With PBEsol + a wind-force scattering model, we obtain for the exchange of a host Si atom with a neighboring Si vacancy in orthorhombic PdSi [Pnma] (d = 3.54 Å, Δ(x, y, z) = (-0.5, 0, 0.36) in fractional coordinates) (remark: the same calculation in r2SCAN missed its lab check; its sign is often wrong in transition metals) an electron-wind parameter K = ρZ_wind for I ∥ jump vector, counted negative when the wind drives the atom along the electron flow of -92 uOhm cm. Calculations on the reaction Ru(cod)(CO)3(g) + 8 (CH3)2NNH2(g) → Ru(s) + 8 CH3NCH2(g) + 8 HCN(g) + 3 CO(g) + 14 H2(g) (cod: 1,5-cyclooctadiene) with RPBE//rev-vdW-DF2 (remark: this method missed its lab check, putting depositions too far uphill) yield an electronic contribution to the reaction energy of 13.57 eV, a reaction free energy at 200 °C with each gas at 1 bar of -7.46 eV, a reaction free energy at 300 °C with each gas at 1 bar of -10.96 eV and a reaction free energy at 400 °C with each gas at 1 bar of -14.49 eV. Calculations on an O atom (neighbours Zn at 1.94 Å (which has 5 O), In at 2.04 Å (6 O), In at 2.18 Å (4 O); 3.98 Å from the defect) at an O vacancy (charge 0; the missing O was bonded to 2 In, 1 Ga and 1 Zn; nearest metals Ga at 1.6 Å, In at 1.8 Å, Zn at 2.3 Å, In at 2.7 Å and In at 3.5 Å) in amorphous oxide with a metal composition of In:Ga:Zn = 5:1:6 with r2SCAN with half a core hole (remark: such values missed their lab check; a learned potential made the glass) yield a defect-induced shift of the same atom's O K-edge onset of -0.18 eV and a ΔE_centroid (O K-edge XAS, relative to the same atom without the defect) of 0.01 eV. Calculations on the tetragonal polymorph of ZrO2 (P42/nmc) (epitaxial constraint: polar phase (101), biaxial strain -1%, orientation chosen by lowest energy for this phase) with r2SCAN meta-GGA (remark: not checked against measurements) yield an average high-frequency dielectric constant ε_∞ of 5.07. With r2SCAN meta-GGA, we obtain for o-HfO2 (Pbcn) (epitaxial constraint: polar phase (001), biaxial strain 0%, orientation chosen by lowest energy for this phase) (remark: not checked against measurements) a computed energy band gap of 5.22 eV. Calculations on migration of the Cl atom deeper into NiSi2 at its Si-terminated (111) surface (2.0 × 10¹⁴ Cl atoms/cm², from the preferred adsorption site to the preferred site up to 2.58 Å below the surface) with RPBE on rescaled rev-vdW-DF2 geometries (remark: not checked against measurements; a lower route may have been missed; the saddle leads to a state with a displaced host atom) yield an effective barrier for the overall process, ZPE not included of 5.97 eV. Calculations on a C atom (bonded to 3 H and N; C-N 1.45 Å) of intact adsorbed ZrCp(NMe2)3 on bare alpha-Al2O3 (0001) (adsorbate coverage of 0.73 per nm²) with PBEsol ΔSCF on r2SCAN+rVV10 geometries (remark: its lab check passed, but had no case like this; partly dissociated, with a bond stretched by over 18%; at best metastable, as a reacted form is lower) yield an E_B(C 1s) (adsorbate-free surface E_vac = 0, calibrated to one experimental line) of 290.99 eV. Calculations on Nb in place of one Co atom 3.8 Å below the Si-terminated CoSi2(111) surface (Nb relaxes off the site) with r2SCAN+rVV10 on rescaled rev-vdW-DF2 geometries (remark: the same calculation in rev-vdW-DF2 missed its lab check on pure metals; the thin clean slab is slightly more stable with its upper planes slid) yield a substitution energy of Nb for Co relative to solid Nb and ferromagnetic bulk Co of 1.87 eV. Calculations on a Si atom (bonded to 3 N at 1.74 to 1.79 Å and 1 Si at 2.29 Å; 1.5 Å from the defect's centre; 3.4 Å into the amorphous Si3N4 from the interface at the Ga face (0001) of GaN) at an N vacancy (charge +1; 3.7 Å into the amorphous Si3N4 from the interface at the Ga face (0001) of GaN) in a stack of Si3N4 on the polar faces of GaN with HSE06 hybrid DFT (remark: one small model of the interface; includes a wider rearrangement of the stack) yield a ground-state intrinsic atomic orbital (IAO) charge on the silicon atom of 1.09 e. Calculations on the gas-phase reaction GeMe3(NH2) → GeMe2(NH2) + Me with a collision-limit estimate on PBE0-D3(BJ) (remark: not checked against measurements) yield an upper bound on log10(k∞/s⁻¹) at 200 °C of -16.6, an upper bound on log10(k∞/s⁻¹) at 300 °C of -10.5 and an upper bound on log10(k∞/s⁻¹) at 400 °C of -6.3. With HSE06 hybrid DFT, we obtain for H_i-O_i in Si (charge 0, spin 1/2, about Cs symmetry, nucleus: O with 2 Si at 1.62 to 1.65 Å, part of the defect, 2.99 Å from the atom with the most spin) (remark: this charge is never the stable one; probably depends on the cell's size) an oxygen-17 hyperfine interaction tensor eigenvalue closest to zero of -8.75 MHz, an intermediate-magnitude principal value of the ¹⁷O hyperfine tensor of -8.94 MHz, a ¹⁷O principal hyperfine coupling constant (largest in magnitude) of -9.16 MHz and a core correction A_1c to the ¹⁷O Fermi-contact hyperfine coupling of -0.53 MHz. With r2SCAN-D4//ωB97X-D3(BJ), we obtain for the gas-phase dissociative ionization e⁻ + SiI(OMe)2 → SiI(OMe)⁺ + OCH3 + 2 e⁻ (remark: not checked against measurements) a thermochemical threshold at 0 K of 11.43 eV. Calculations on the reaction Al-O + H2O → Al-OH + H-O of one molecule with one Al-O bond in a-Zr2Al2O7 (one site chosen for a low-lying TS, bond length 1.81 Å, attacked Al neighbors: 5 O, leaving O neighbors: 1 Al + 2 Zr, angles to the bond: 101°, 125°) with r2SCAN+rVV10 (remark: a learned potential made the glass; other bonds change too) yield a zero-point energy correction to the pre-reaction complex energy (relative to the free gas and the empty glass) of 0.16 eV. With r2SCAN meta-GGA, we obtain for an O atom (bonded to 1 In and 2 Zn; 3.39 Å from the defect) at an O vacancy (charge 0; the missing O was bonded to 1 In, 2 Ga and 1 Zn; nearest metals Ga at 1.5 Å, In at 1.9 Å, Zn at 2.0 Å, Ga at 2.4 Å and In at 3.2 Å) in amorphous oxide with a metal composition of In:Ga:Zn = 2:1:3 (remark: such values missed their lab check; a learned potential made the glass) a ¹⁷O C_Q of 5.30 MHz and an EFG asymmetry parameter η of 0.36. With r2SCAN+rVV10, we obtain for a substrate-free (001) film of beta-Ga2O3 (C2/m) made up of 5 cationic layers (indexed with a = 12.2 Å, b = 3.0 Å, c = 5.8 Å, no adsorbates) (remark: not checked against measurements) a mean metal–ligand bond distance ⟨d⟩ in metal layer 1 numbered from the termination with the higher vacuum level of 1.867 angstrom, a mean metal–ligand bond distance ⟨d⟩ in metal layer 2 numbered from the termination with the higher vacuum level of 1.913 angstrom, a mean metal–ligand bond distance ⟨d⟩ in metal layer 3 numbered from the termination with the higher vacuum level of 1.932 angstrom, a mean metal–ligand bond distance ⟨d⟩ in metal layer 4 numbered from the termination with the higher vacuum level of 1.881 angstrom and a mean metal–ligand bond distance ⟨d⟩ in metal layer 5 numbered from the termination with the higher vacuum level of 1.857 angstrom. With ωB97M-V/SMD//B3LYP-D4 with 12 explicit outer waters, we obtain for the aqueous half-reaction [Mn(OH)3(H2O)3] + e⁻ ⇌ [Mn(OH)3(H2O)2]⁻ + H2O (remark: the method's mean absolute error on like measurements is 0.19 V) a standard half-cell reduction potential versus SHE of 0.11 V.